Crystal & Symmetry & Case & Theory & Remark & Result \\
\hline
Si2TiZr & P21/m, no. 11 & - & DFT-PBE & - & density of states within about 0.2 eV of the Fermi level 0.308 states/eV per atom \\
GeTe & P63/mmc & - & rev-vdW-DF2 & doubtful & density of states within about 0.2 eV of the Fermi level 0.137 states/eV per atom \\
platinum monobismuthide & Pm-3m, no. 221 & - & DFT (LDA) & - & density of states within about 0.2 eV of the Fermi level 0.423 states/eV per atom \\
Pd & Fm-3m & - & revPBE & - & density of states within about 0.2 eV of the Fermi level 2.244 states/eV per atom; mean Fermi velocity 2.744 10⁵ m/s \\
CN3Nb2Ta2 & I4/mmm, no. 139 & - & DFT (LDA) & - & density of states within about 0.2 eV of the Fermi level 0.471 states/eV per atom \\
C2Nb2Sr & P2/m, no. 10 & (010)-plane biaxial strain: +2% & BLYP & - & density of states within about 0.2 eV of the Fermi level 0.626 states/eV per atom; energy relative to the unstrained cell 11.79 meV/atom; mean in-plane stress, positive in tension 4.786 GPa \\
CdSiAs2 & P3m1 & at 1 GPa & DFT-PBEsol & - & density of states within about 0.2 eV of the Fermi level 0.362 states/eV per atom; mean Fermi velocity 4.148 10⁵ m/s \\
C4GeSi4Sn & P3m1, no. 156 & (0001)-plane biaxial strain: -0.75% & DFT (LDA) & doubtful & density of states within about 0.2 eV of the Fermi level 0.187 states/eV per atom \\
Ag2Cd & I4/mmm & -1.5% biaxial strain in the (001) plane & vdW-DF-cx & - & density of states within about 0.2 eV of the Fermi level 0.287 states/eV per atom; mean in-plane stress, positive in tension -1.081 GPa \\
SnGe5Si2 & R3m & +1.5% biaxial strain in the (0001) plane, other dimensions held & DFT-PBE & - & density of states within about 0.2 eV of the Fermi level 0.049 states/eV per atom; energy relative to the unstrained cell 4.765 meV/atom; mean in-plane stress, positive in tension 2.136 GPa \\
BaCaNb2O6 & Fm-3m, no. 225 & - & DFT (r2SCAN) & - & density of states within about 0.2 eV of the Fermi level 0.255 states/eV per atom; shear modulus (Hill average) 86.99 GPa; Young's modulus (Hill average) 226.3 GPa; elastic constant C11 359.3 GPa; elastic constant C12 103.9 GPa; elastic constant C44 66.97 GPa \\
chromium gallium carbide MAX phase & - & +3% [1-100] uniaxial strain & DFT-PBEsol & - & density of states within about 0.2 eV of the Fermi level 0.896 states/eV per atom; energy relative to the unstrained cell 8.027 meV/atom; uniaxial stress, positive in tension 7.866 GPa \\